DFT results

Q: What does PET-MAD-S 1.6+D3(BJ) (machine-learned potential) give for MgAgAs-type TiPtGe (-0.8% (001) biaxial strain)?
A: The strain energy per atom is 1.552 meV per atom and the ⟨σ_∥⟩ (tension positive) is -1.735 GPa.

Q: What does GGA-PBEsol give for TaW2N3 (Amm2, no. 38) (+3% (100) biaxial strain)?
A: The DOS near E_F (about ±0.2 eV) is 0.484 states/eV per atom, the strain energy per atom is 39.27 meV per atom and the ⟨σ_∥⟩ (tension positive) is 19.16 GPa.

Q: What does GGA-PBEsol give for blue gold (AuIn2)?
A: The DOS near E_F (about ±0.2 eV) is 0.347 states/eV per atom, the mean Fermi velocity ⟨v_F⟩ is 11.40 10⁵ m/s, the G_Hill is 22.15 GPa, the Hill-averaged Young's modulus is 60.19 GPa, the elastic stiffness constant C11 is 95.54 GPa and the elastic stiffness constant C12 is 58.56 GPa.

Q: What does r²SCAN give for ordered AlP0.5Sb0.5 (R3m, no. 160)?
A: The formation enthalpy is -0.41 eV/atom.

Q: What does GGA-PBE give for WNiSi (Amm2, no. 38) (strained +3% in shear between [010] and [100])?
A: The DOS near E_F (about ±0.4 eV) is 0.611 states/eV per atom, the strain energy per atom is 4.043 meV per atom and the shear stress is 3.409 GPa.

Q: What does PET-OMat-S (machine-learned potential) give for Pt3Zn3Sn2 (Pmm2) (-2.4% uniaxial strain along [100])?
A: The strain energy per atom is 1.783 meV per atom and the uniaxial tensile stress (negative in compression) is -1.203 GPa.

Task: estimate the PBE+D3(BJ) result for Mo3SnS8 (P-6m2, no. 187).
Answer: G_Hill 32.46 GPa, Hill-averaged Young's modulus 81.67 GPa, elastic stiffness constant C11 198.1 GPa, elastic stiffness constant C12 57.61 GPa, elastic stiffness constant C13 11.45 GPa and elastic stiffness constant C33 57.19 GPa

Task: estimate the PW91 result for FePtNi (P3m1) (+2% biaxial strain in the (0001) plane).
Answer: DOS near E_F (about ±0.2 eV) 0.997 states/eV per atom, mean Fermi velocity ⟨v_F⟩ 3.535 10⁵ m/s, spin polarisation near the Fermi level -61.34 %, max. atomic spin moment m_s 2.843 μ_B, strain energy per atom 11.87 meV per atom and ⟨σ_∥⟩ (tension positive) 6.951 GPa

Q: What does GGA-PBE give for NaBeAs (F-43m, no. 216)?
A: The static dielectric constant κ is 13.3.

Q: What does r²SCAN+D3(BJ)-ATM give for TiSnTe4 (P2/m)?
A: The cell volume per atom is 30.5 Å3/atom.

Q: What does r²SCAN give for GaTaO4 (I41/amd)?
A: The cell volume per atom is 11.0 Å3/atom.

Task: estimate the GGA-PBE result for Mo2Mn2Ni4P3 (Pmmn, no. 59).
Answer: max. atomic spin moment m_s 2.450 μ_B